When one Xe atom in amorphous sp²-bonded BN (at one cell's lowest site, centred 3.22 Å from the nearest atom of the undisturbed glass, closest contact Xe to B 3.23 Å) is calculated with r²SCAN on r²SCAN+rVV10 geometries (remark: not checked against measurements; the glass is a bond-switching model), the incorporation energy E_inc (free-gas reference, negative means bound) is 0.01 eV. When 6.25 cat.% Al + 3.12 cat.% Ti co-doped tetragonal HfO2 (P42/nmc) with compensating O vacancies on 1.56% of O sites (fully relaxed, single Hf29Al2TiO63 SQS) is calculated with r²SCAN+rVV10 (remark: not checked against measurements; the tetragonal cell is distorted, and is tetragonal only on average), the shortest axis of the pseudocubic unit cell is 5.034 angstrom, the intermediate pseudocubic lattice constant is 5.045 angstrom and the pseudocubic long-axis length is 5.171 angstrom. When O at the Σ13 (431)[-111] symmetric tilt grain boundary in bcc Mo (A = 1.01 nm² per solute) is calculated with r2SCAN (remark: not checked against measurements), the segregation energy of the interstitial solute to the free surface, referenced to an interstitial site in bulk Mo, most favourable site on either fracture surface (negative favours segregation) is -4.20 eV. When nitrogen substituting for oxygen in monoclinic hafnium oxide [No. 14] (3-fold Hf-coordinated O site, mean distance 2.08 Å, total magnetic moment 0 μB for q = +3 and 1 μB for q = +2, metastable configuration for q = +3) is calculated with DD-r²SCAN (remark: one charge is never the lowest (negative U); a lower electronic state was found; such values missed their lab check), the PL band width W(0 K) for electron capture by the +3 state is 0.61 eV.